compound	space group	case	functional	remark	result
LuAlO3	P63/mmc	-	DFT (PBE)	-	reciprocal of the direction-averaged inverse hole effective mass 1.201 m0
PtSiCSn	P3m1	P = 12 GPa	PET-OMat-S (machine-learned potential)	-	volume 15.3 A^3/atom
CaPbRu2O6	I-42m	-	DFT (PBE)	doubtful	E_f -1.39 eV atom⁻¹
Al2NAs	Pmn21	-	MACE-MPA-0 (machine-learned potential)	doubtful: it relaxed to a cell whose proportions differ from the given one's by over 8%; without LO-TO splitting	top zone-centre optical mode 581 cm⁻¹